Simulation summary

We ran r²SCAN on O diffusion along the Σ19 (116)[1-10] symmetric tilt grain boundary in bcc W (remark: this method missed its lab check) and found that its segregation energy from its most stable site in bulk W (negative if bound) is -3.62 eV.